First-principles data

Compound & System & Method & Remark & Shortest distance from the molecule's Mo to the surface's Si [Å] & Shortest distance from the molecule's Cl to the surface's Ti [Å] & Shortest distance from the molecule's O to the surface's Ti [Å] & Height of the precursor's Mo above the undisturbed layer's top heavy atom [Å] & Net Bader charge of the adsorbed molecule [e] \\
\hline
bare (001) face of TiSi$_2$ in the C54 structure (Strukturbericht notation) & MoO2Cl2 adsorbed on a full inhibitor layer of acetic acid (bound by AcOH → C2H3O2* + H*; 3.2 per nm²), 1.57 nm² cell & r2SCAN+rVV10 & the slab has a lower form & 2.62 & 2.43 & 1.80 & -1.9 & -1.16 \\